When chalcopyrite BeSiAs2 is calculated with perturbation theory (r²SCAN), the ε∞ used in AMSET is 9.6.
When the (110) surface of orthorhombic ZnSnN2 (Pna21) is calculated with r²SCAN (remark: may be polar), the E_surf is 1.60 J m⁻².
When the (101) surface of CuZn2AlS4 (I-42m) is calculated with r²SCAN, the E_surf is 0.64 J m⁻².
We ran r²SCAN on monoclinic Mg2C3 (C2/m) and found that its volume per atom is 10.9 Å3/atom.
When tetragonal Zr4CuGe (P4/mcc) is calculated with r²SCAN, the calculated band gap is 0.00 eV.
We ran r²SCAN+rVV10 on cubic MgIn2S4 (Fd-3m) and found that its κ_lat along the a axis at 300 K from the phonon Boltzmann equation in r2SCAN is 7.03 W/(m·K), its κ_lat,b (300 K, BTE, r2SCAN) is 7.03 W/(m·K), its lattice thermal conductivity κL in the c direction at 300 K from the phonon BTE with the r2SCAN functional is 7.03 W/(m·K), its phonon MFP at 50% of cumulative κL at 300 K from the Boltzmann transport equation with r2SCAN is 140.2 nm, its direction-averaged phonon thermal conductivity of the isotopically pure crystal at 300 K from the Boltzmann transport equation with r2SCAN is 7.05 W/(m·K) and its proportion of heat-carrying phonon scattering due to four-phonon interactions in an r2SCAN BTE calculation at 300 K is 8.2 %.
When BaY2Si3O10 (P21/m) is calculated with HSE06, the calculated band gap is 6.67 eV.
When Sc3VO6 (R-3) is calculated with r²SCAN+U, the formation energy with respect to competing phases is 2 meV atom⁻¹.
We ran r²SCAN on CsBaBi2 (Pmmm) and found that its shear modulus is 9 GPa and its Young's modulus E is 23 GPa.
We ran HSE06 on triclinic AuIn3O6 (P-1) and found that its magnetic moment is 0.00 Bohr magnetons per atom.
We ran G0W0 from r²SCAN, with spin-orbit coupling where it matters, averaged at 300 K, over all directions on tetragonal Sr4Zr3TiO12 (P4/mmm) and found that its average hole effective mass (G0W0) is 2.78 mₑ.
We ran r²SCAN+U on monoclinic Ni5O6 (C2/m) and found that its calculated Eg (direct) is 0.67 eV.